| Compound | Symmetry | Case | observed | Theory | Remark | Electron affinity χ [eV] |
|---|---|---|---|---|---|---|
| (0 0 1)-oriented SrMoO4 surface | P21/c, No. 14 | 7.0-Å-thick slab | - | HISS | - | 2.63 |
| (1 0 0)-oriented Rb2UO4 surface | I4/mmm, No. 139 | 10.8-Å-thick slab | - | r²SCAN | - | 2.52 |
| Al2B4N5P | R3, No. 146 | isolated sheet, 1L | - | PBEsol+D3 | doubtful | 3.63 |
| (1 0 0)-oriented SrGaAlS4 surface | P4/nbm, No. 125 | 11.0-Å-thick slab | - | PBEsol | - | 3.67 |
| (1 0 0)-oriented Sr2ScO3F surface | P4/nmm, No. 129 | 10.1-Å-thick slab | - | SOGGA | - | 1.29 |
| KTlCl4 | I41/a | (001) surface, 7.5 Å film | - | HSE12s | - | 4.50 |
| (0 1 0)-oriented CdTe surface | Pbca, No. 61 | 18.4-Å-thick slab | CdTe (zinc blende, F-43m): electron affinity = 4.3 eV | rVV10 | - | 4.33 |
| (1 0 0)-oriented Ga2Al3P5 surface | C2, No. 5 | 17.3-Å-thick slab | - | HSE03 | - | 4.44 |